Computed values

compound; system; theory; remark; result
non-crystalline SiO2 with 4.1 surface OH groups per square nanometer; "(cyclopentadienyl)tris(dimethylamido)hafnium adsorbed on a full inhibitor layer of acetic acid (bound by AcOH + OH* → C2H3O2* + H2O; 3.4 per nm²), 1.45 nm² surface unit cell"; r2SCAN+rVV10; "not checked against measurements; one patch of a glass that a learned potential made; the slab has a lower form"; molecular adsorption energy (negative if bound) -0.79 eV
gallium(III) nitride; arsenic at the nitrogen position; DD-RSH-CAM; -; "zero phonon line (electron capture at charge +1) 2.65 eV; relaxation energy (electron capture at charge +1) 0.51 eV; mean phonon energy (electron capture at charge +1) 61 meV; lower bound on the Huang Rhys factor (electron capture at charge +1) 8.4; classical barrier to nonradiative capture (electron capture at charge +1) 2.24 eV; emission peak if radiative (electron capture at charge +1) 2.14 eV"
gaseous bis(1-dimethylamino-2-methyl-2-propoxo)germanium (Ge(dmamp)2); "C atom (bonded to 3 H and C; the lower in binding energy of 2 such; one of 2 alike), isolated gas-phase molecule"; PBEsol ΔSCF on r2SCAN+rVV10 geometries; -; "core-level C 1s binding energy (from the vacuum level, calibrated to one measured line) 289.70 eV; core-level C 1s binding-energy shift (relative to C bonded to 4 H in gaseous CH4) -1.14 eV"
MoNF5* → MoF5* + N* on the Mo/N-terminated β-Mo2N(001) surface; -; RPBE//rev-vdW-DF2; this method puts whole depositions too far uphill; reaction energy (each species adsorbed separately) -1.58 eV
gas-phase reaction HfEt4 → HfHEt3 + C2H4; -; PBE0-D3(BJ); -; "magnitude of the transition state's imaginary frequency 60 cm-1; C-H distance in the transition state (breaking bond) 2.149 Å; Hf-C distance in the transition state (breaking bond) 2.626 Å; Hf-H distance in the transition state (forming bond) 1.871 Å"
SiGe (F-43m) at a substitutional Bi doping level of 7.3×10²⁰ cm⁻³ (Ge-site dopant fraction x = 3.12%); neutral dopants arranged periodically in an ordered alloy, fixed undoped r2SCAN cell, without spin-orbit interaction; DFT (r2SCAN); not checked against measurements; dopant scattering potential for electrons (rms matrix element times cell volume, between states 0.57 Å⁻¹ apart and 0.04 eV from the band edge) 26 eV Å³
Ge dangling bond bonded to two Si atoms and one Ge atom near the interface between SiO2 and fully relaxed Si0.5Ge0.5(001); 0.9 Å into the Si0.5Ge0.5 from interface 1, total charge +1, reaction: Ge-H + H on an anion → bare Ge + H2; DFT (r2SCAN); "one path at one site in one model; the reactants have a lower arrangement; only H's modes are counted; the same calculation in HSE06 missed its lab check"; "zero-point correction to the forward barrier (with hydrogen) -0.146 eV; zero-point correction to the forward barrier (with deuterium) -0.103 eV; zero-point correction to the reverse barrier (with hydrogen) 0.003 eV; zero-point correction to the reverse barrier (with deuterium) 0.002 eV; zero-point correction to the reaction energy (with hydrogen) -0.149 eV; zero-point correction to the reaction energy (with deuterium) -0.105 eV"
(110)-oriented silicon in which every top surface atom carries one H atom; etch step (*Si)(*SiH)2SiH + H2O(g) + H2O(g) → (*Si)(*SiH)SiH(OH) + *SiH2 + H2O(g) (H2O breaking the Si-Si chain bond, with a second H2O as the proton's relay), 1.25 nm² supercell; HSE06-D3(BJ)//r2SCAN+rVV10 with a CCSD(T) cluster correction; not checked against measurements; "co-adsorption energy of both molecules before reaction (negative if bound) -0.45 eV; reaction energy (from the separated reactants to the separated products) 0.25 eV; reaction energy (from the separated reactants to the adsorbed products, before desorption) -0.05 eV; desorption energy of the gaseous product 0.30 eV"
a-InGaZnO (In:Ga:Zn = 3:1:2); "In atom (bonded to 6 O; 2.62 Å from the defect) at interstitial H (charge -1; as H on metal; nearest metals Zn at 1.7 Å, Ga at 1.8 Å, In at 2.6 Å, Ga at 3.2 Å and Zn at 3.2 Å)"; DFT (r2SCAN); "not checked against measurements; a learned potential made the glass; usually not the lowest form at this charge; without the cell's charged background, about 0.2 eV higher per unit of positive charge; with the core hole its sign may differ"; "initial-state In 1s binding-energy shift (relative to its element's mean in the defect-free film) 0.13 eV; initial-state In 1s binding-energy shift (relative to the same atom without the defect) -0.07 eV"
splitting of chemisorbed SiH2Cl2 into adsorbed SiHCl2 and a hydrogen adatom on Si-terminated Mo3Si(110); -; r2SCAN+rVV10//rev-vdW-DF2; "the same calculation in rev-vdW-DF2 missed its lab check; the top lies below the separated reactants or products"; "activation barrier from the adsorbed reactant 0.19 eV; energy of the transition state relative to the gas-phase reactant -1.48 eV"
OBO on Ir(211); -; rev-vdW-DF2; this method missed its lab check; formation energy (against H2O(g), BH3(g) and H2(g)) -3.07 eV
amorphous Si3N4 with 4.3 NH2 and 4.3 NH per nm²; "reaction AcOH → OAc* + H* (by O-H scission, opening one of the surface's Si-N bonds; AcOH = acetic acid), 1.16 nm² cell"; optB88-vdW//r2SCAN+rVV10; "r2SCAN+rVV10 missed its lab check on barriers; its edge-sharing tetrahedra may be unusually reactive; one patch of a glass that a learned potential made; the slab has a lower form"; "activation barrier (from the adsorbed state) 0.49 eV; transition-state energy (relative to the separated reactants) -0.56 eV"